According to transition-state theory on r2SCAN+rVV10, the reaction HfCl4 → HfCl3* + Cl* at a full inhibitor layer of benzoic acid (bound by PhCOOH → C7H5O2* + ½ H2; 5.4 per nm²), less one molecule per cell, on bare Cu(111) (1.48 nm² cell, gas at 10 Pa) (remark: not checked against measurements; from a constrained structure, not a true saddle; the inhibitors move aside, over an unknown barrier; the top may be a constrained point on the way into the layer; with estimated vibrations) has a log10 of the attempt frequency for reaction from the adsorbed state in s⁻¹ at 250 °C of 13.1 and a log10 of the rate constant from the adsorbed state in s⁻¹ at 250 °C of 3.4.